hexagonal Zr<sub>3</sub>NiAl<sub>3</sub>Si<sub>2</sub> [P-62m, No. 189] by DFT (r2SCAN) -> second-order elastic constant C<sub>11</sub> 216 GPa, second-order elastic constant C<sub>12</sub> 104 GPa, second-order elastic constant C<sub>13</sub> 95.0 GPa, second-order elastic constant C<sub>33</sub> 233 GPa, second-order elastic constant C<sub>44</sub> 116 GPa
monoclinic ordered TiTa<sub>0.5</sub>Nb<sub>0.5</sub>C<sub>2</sub> [P2/m, No. 10] by DFT (r2SCAN) -> second-order elastic constant C<sub>11</sub> 567 GPa, second-order elastic constant C<sub>12</sub> 144 GPa, second-order elastic constant C<sub>13</sub> 159 GPa, second-order elastic constant C<sub>22</sub> 581 GPa, second-order elastic constant C<sub>23</sub> 157 GPa, second-order elastic constant C<sub>33</sub> 563 GPa
orthorhombic In<sub>3</sub>AsSe<sub>2</sub>S [Pmn2<sub>1</sub>, No. 31] by r²SCAN+rVV10 -> second-order elastic constant C<sub>44</sub> 19.3 GPa, second-order elastic constant C<sub>55</sub> 22.7 GPa, second-order elastic constant C<sub>66</sub> 5.1 GPa
hexagonal Ba<sub>3</sub>NiSb<sub>2</sub>O<sub>9</sub> [P6<sub>3</sub>/mmc, No. 194] by r²SCAN+U -> second-order elastic constant C<sub>11</sub> 204 GPa, second-order elastic constant C<sub>12</sub> 76.3 GPa, second-order elastic constant C<sub>13</sub> 62.8 GPa, second-order elastic constant C<sub>33</sub> 236 GPa, second-order elastic constant C<sub>44</sub> 36.8 GPa
P2-NaCoO2 [P63/mmc] by r²SCAN+U -> second-order elastic constant C<sub>11</sub> 354 GPa, second-order elastic constant C<sub>12</sub> 97.0 GPa, second-order elastic constant C<sub>13</sub> 69.5 GPa, second-order elastic constant C<sub>33</sub> 265 GPa, second-order elastic constant C<sub>44</sub> 67.7 GPa
monoclinic Pb<sub>3</sub>(AsO<sub>4</sub>)<sub>2</sub> [P2<sub>1</sub>/c, No. 14] by DFT (r2SCAN) -> second-order elastic constant C<sub>11</sub> 108 GPa, second-order elastic constant C<sub>12</sub> 34.6 GPa, second-order elastic constant C<sub>13</sub> 30.0 GPa, second-order elastic constant C<sub>22</sub> 53.3 GPa, second-order elastic constant C<sub>23</sub> 32.0 GPa, second-order elastic constant C<sub>33</sub> 100 GPa
orthorhombic MgTiZnGa [Pmmm, No. 47] by DFT (r2SCAN) -> second-order elastic constant C<sub>44</sub> 69.6 GPa, second-order elastic constant C<sub>55</sub> 77.0 GPa, second-order elastic constant C<sub>66</sub> 88.9 GPa
Hf4GaC2Se [P-6m2] by DFT (r2SCAN) -> second-order elastic constant C<sub>11</sub> 318 GPa, second-order elastic constant C<sub>12</sub> 75.0 GPa, second-order elastic constant C<sub>13</sub> 84.1 GPa, second-order elastic constant C<sub>33</sub> 295 GPa, second-order elastic constant C<sub>44</sub> 119 GPa
tetragonal Y<sub>2</sub>MgNi<sub>3</sub>Ge<sub>4</sub> [P-4m2, No. 115] by DFT (r2SCAN) -> second-order elastic constant C<sub>11</sub> 185 GPa, second-order elastic constant C<sub>12</sub> 54.3 GPa, second-order elastic constant C<sub>13</sub> 88.5 GPa, second-order elastic constant C<sub>33</sub> 173 GPa, second-order elastic constant C<sub>44</sub> 65.4 GPa, second-order elastic constant C<sub>66</sub> 51.8 GPa
monoclinic ordered BaPt<sub>3</sub>Ge<sub>0.5</sub>Si<sub>0.5</sub> [C2/m, No. 12] by DFT (r2SCAN) -> second-order elastic constant C<sub>11</sub> 169 GPa, second-order elastic constant C<sub>12</sub> 87.8 GPa, second-order elastic constant C<sub>13</sub> 89.6 GPa, second-order elastic constant C<sub>22</sub> 172 GPa, second-order elastic constant C<sub>23</sub> 89.4 GPa, second-order elastic constant C<sub>33</sub> 170 GPa
orthorhombic Ca<sub>6</sub>Zn<sub>5</sub>Ga [Cmmm, No. 65] by DFT (r2SCAN) -> second-order elastic constant C<sub>11</sub> 78.3 GPa, second-order elastic constant C<sub>12</sub> 7.5 GPa, second-order elastic constant C<sub>13</sub> 26.5 GPa, second-order elastic constant C<sub>22</sub> 77.3 GPa, second-order elastic constant C<sub>23</sub> 27.4 GPa, second-order elastic constant C<sub>33</sub> 59.6 GPa
monoclinic Ag<sub>2</sub>IrF<sub>8</sub> [C2/m, No. 12] by r²SCAN+rVV10 -> second-order elastic constant C<sub>44</sub> 3.6 GPa, second-order elastic constant C<sub>55</sub> 4.2 GPa, second-order elastic constant C<sub>66</sub> 0.8 GPa, second-order elastic constant C<sub>15</sub> 4.5 GPa, second-order elastic constant C<sub>25</sub> -0.3 GPa, second-order elastic constant C<sub>35</sub> 11.2 GPa
orthorhombic Sr<sub>2</sub>Mg<sub>5</sub>Ag<sub>5</sub> [Pmmm, No. 47] by DFT (r2SCAN) -> second-order elastic constant C<sub>44</sub> 19.2 GPa, second-order elastic constant C<sub>55</sub> 27.9 GPa, second-order elastic constant C<sub>66</sub> 23.6 GPa
tetragonal Fe<sub>4</sub>RuAl<sub>5</sub> [P4/mmm, No. 123] by DFT (r2SCAN) -> second-order elastic constant C<sub>11</sub> 223 GPa, second-order elastic constant C<sub>12</sub> 113 GPa, second-order elastic constant C<sub>13</sub> 80.7 GPa, second-order elastic constant C<sub>33</sub> 339 GPa, second-order elastic constant C<sub>44</sub> 106 GPa, second-order elastic constant C<sub>66</sub> 153 GPa
orthorhombic Ba<sub>2</sub>AgZn<sub>2</sub> [Amm2, No. 38] by DFT (r2SCAN) -> second-order elastic constant C<sub>44</sub> 15.4 GPa, second-order elastic constant C<sub>55</sub> 13.6 GPa, second-order elastic constant C<sub>66</sub> 18.5 GPa
UBC [Cmcm] by DFT (r2SCAN) -> second-order elastic constant C<sub>11</sub> 349 GPa, second-order elastic constant C<sub>12</sub> 80.5 GPa, second-order elastic constant C<sub>13</sub> 142 GPa, second-order elastic constant C<sub>22</sub> 431 GPa, second-order elastic constant C<sub>23</sub> 61.6 GPa, second-order elastic constant C<sub>33</sub> 336 GPa
YCuW2O8 [P2/c] by DFT (r2SCAN) -> second-order elastic constant C<sub>44</sub> 27.7 GPa, second-order elastic constant C<sub>55</sub> 38.0 GPa, second-order elastic constant C<sub>66</sub> 54.5 GPa, second-order elastic constant C<sub>15</sub> -9.8 GPa, second-order elastic constant C<sub>25</sub> 31.3 GPa, second-order elastic constant C<sub>35</sub> -3.7 GPa
triclinic Sr<sub>2</sub>As<sub>6</sub>O<sub>11</sub> [P1, No. 1] by DFT (r2SCAN) -> second-order elastic constant C<sub>24</sub> -5.1 GPa, second-order elastic constant C<sub>25</sub> -9.3 GPa, second-order elastic constant C<sub>26</sub> 11.1 GPa, second-order elastic constant C<sub>34</sub> -1.0 GPa, second-order elastic constant C<sub>35</sub> -4.4 GPa, second-order elastic constant C<sub>36</sub> 2.3 GPa
monoclinic CaSnO<sub>3</sub> [P2<sub>1</sub>/c, No. 14] by DFT (r2SCAN) -> second-order elastic constant C<sub>11</sub> 198 GPa, second-order elastic constant C<sub>12</sub> 97.0 GPa, second-order elastic constant C<sub>13</sub> 103 GPa, second-order elastic constant C<sub>22</sub> 191 GPa, second-order elastic constant C<sub>23</sub> 80.1 GPa, second-order elastic constant C<sub>33</sub> 244 GPa
KMg2Cd2As3 [R-3m] by r²SCAN+rVV10 -> second-order elastic constant C<sub>11</sub> 95.8 GPa, second-order elastic constant C<sub>12</sub> 36.0 GPa, second-order elastic constant C<sub>13</sub> 16.3 GPa, second-order elastic constant C<sub>33</sub> 58.2 GPa, second-order elastic constant C<sub>44</sub> 23.3 GPa, second-order elastic constant C<sub>14</sub> 2.4 GPa
monoclinic La<sub>3</sub>Au<sub>4</sub>Al<sub>2</sub> [C2/m, No. 12] by DFT (r2SCAN) -> second-order elastic constant C<sub>11</sub> 93.4 GPa, second-order elastic constant C<sub>12</sub> 72.8 GPa, second-order elastic constant C<sub>13</sub> 67.4 GPa, second-order elastic constant C<sub>22</sub> 143 GPa, second-order elastic constant C<sub>23</sub> 65.7 GPa, second-order elastic constant C<sub>33</sub> 107 GPa
monoclinic CsGaTe<sub>2</sub> [C2/c, No. 15] by r²SCAN+rVV10 -> second-order elastic constant C<sub>11</sub> 31.3 GPa, second-order elastic constant C<sub>12</sub> 17.8 GPa, second-order elastic constant C<sub>13</sub> 14.2 GPa, second-order elastic constant C<sub>22</sub> 31.2 GPa, second-order elastic constant C<sub>23</sub> 14.1 GPa, second-order elastic constant C<sub>33</sub> 36.5 GPa
tetragonal Pd<sub>4</sub>Pt<sub>5</sub>Ga<sub>4</sub> [I4/m, No. 87] by DFT (r2SCAN) -> second-order elastic constant C<sub>11</sub> 246 GPa, second-order elastic constant C<sub>12</sub> 176 GPa, second-order elastic constant C<sub>13</sub> 164 GPa, second-order elastic constant C<sub>33</sub> 260 GPa, second-order elastic constant C<sub>44</sub> 51.9 GPa, second-order elastic constant C<sub>66</sub> 51.3 GPa
hexagonal NbFe<sub>6</sub>Ge<sub>6</sub> [P6/mmm, No. 191] by DFT (r2SCAN) -> second-order elastic constant C<sub>11</sub> 286 GPa, second-order elastic constant C<sub>12</sub> 88.0 GPa, second-order elastic constant C<sub>13</sub> 70.3 GPa, second-order elastic constant C<sub>33</sub> 306 GPa, second-order elastic constant C<sub>44</sub> 74.8 GPa